* NaCl-type AsGd: r2SCAN+D3(BJ) density of states within about 0.2 eV of the Fermi level 0.062 states/eV per atom, spin polarisation near the Fermi level 71.87 %, largest spin moment on one atom 6.787 μB
* spinel Al₂S₄Zn: PBE static permittivity 11.5
* CaMg₂Sb₂ (P-3m1, trigonal), under biaxial strain of -1.5% in the (0001) plane: PBEsol energy relative to the unstrained cell 3.980 meV/atom, mean in-plane stress, positive in tension -1.538 GPa
* O₂Zr (P4₂/nmc, tetragonal), under biaxial strain of +1% in the (001) plane: vdW-DF-cx energy relative to the unstrained cell 3.813 meV/atom, mean in-plane stress, positive in tension 5.360 GPa
* Nd₂O₂Se (P-3m1, trigonal), under biaxial strain of -1% in the (0001) plane: PBE (remark: doubtful) density of states within about 0.2 eV of the Fermi level 2.265 states/eV per atom, energy relative to the unstrained cell 2.290 meV/atom
* C₂SiZr (R3m, rhombohedral), +0.75% [0001] uniaxial strain: PBEsol (remark: doubtful) static permittivity 21.0
* wurtzite CdSe: r2SCAN elastic constant C33 82.35 GPa, elastic constant C44 12.93 GPa, Poisson's ratio (Hill average) 0.368, longitudinal speed of sound in a polycrystal 3.616 km/s, transverse speed of sound in a polycrystal 1.651 km/s, elastic Debye temperature 180.3 K [experiment: C33 83.6 GPa (single crystal, 298 K), C44 13.17 GPa (hexagonal, single crystal, constant electric field), Poisson's ratio 0.37, longitudinal speed of sound 3.57 km/s (single crystal, low temperature, resonant Brillouin scattering), transverse speed of sound 1.59 km/s, Debye temperature 181 K]
* wurtzite-derived N₂SiZn, under biaxial strain of +0.8% in the (010) plane: HSE06@PBE calculated smallest direct gap 5.114 eV
* Mg4CuO5 (I4/m): r2SCAN net moment 0.10 μB per atom
* Cd₂HgS₂Se (P3m1, trigonal): LDA (remark: without LO-TO splitting) top optical phonon 300 cm⁻¹
* O₂Si (Pccn, orthorhombic), under biaxial strain of +1% in the (100) plane: Vashishta (force field) energy relative to the unstrained cell 0.651 meV/atom, mean in-plane stress, positive in tension 0.768 GPa
* Hf4In2CN (P-3m1): PET-OMat-S (machine-learned potential) energy of formation -0.90 eV per atom